Computed values

When the Mg3Ni20Si6(111) surface (Fm-3m) is calculated with RPBE, the DFT-RPBE adsorption energy E_ads of H is -0.45 eV.
When Sc2Zr3CoNi4Sn5 (C2) is calculated with DFT-r2SCAN (remark: the magnetic order is undecided), the max. atomic moment is 1.67 μ_B, the saturation magnetisation μ_0M_s is 0.08 T, the absolute spin polarisation at the Fermi level is 8 % and the E(lowest non-FM order) − E(FM) is -1 meV per magnetic atom.
When Ti2Fe2NiSi (Cmcm) is calculated with DFT-r2SCAN, the density is 6.39 g/cc, the cohesive energy of the solid is 5.15 eV atom⁻¹ and the density of states at the Fermi energy is 0.785 per eV per atom.
We ran DFT-r2SCAN on ThNiGe (P4/nmm) and found that its density is 10.03 g/cc, its formation energy ΔE_cp relative to the most competing phases is 113 meV atom⁻¹, its cohesive energy of the solid is 5.52 eV atom⁻¹ and its density of states at the Fermi energy is 0.60 per eV per atom.
When the La3Ni2Cu9(031) surface (Immm) (non-spin-polarized) is calculated with DFT-r2SCAN, the E_surf is 1.23 J m⁻².
When the K3Zn3As2P(101) surface (Cmcm) is calculated with DFT-r2SCAN, the E_surf is 0.51 J m⁻².
When the B2 cobalt aluminide(210) surface (Pm-3m) is calculated with DFT-r2SCAN, the E_vac − E_F is 4.33 eV.
When GdHf16Ta(CN2)9N18 (P3) is calculated with DFT-r2SCAN, the K_0 is 172 GPa.